formula; symmetry; method; result
Ga₂Ge₂O₆(C₂O₆); C2/c; r2SCAN+rVV10; mean atomic volume 10.5 Å³/atom
Cs₂ZrMoO₆ (cesium zirconium molybdenum oxide); Fm3̄m; DFT (r2SCAN); B0 164 GPa
Sc4Sn7Sb4S24; C2/m; HSE06+D3; ΔEf -0.83 eV atom⁻¹
KZn₂Po₂; I4/mmm; DFT (r2SCAN); theoretical bandgap 0.00 eV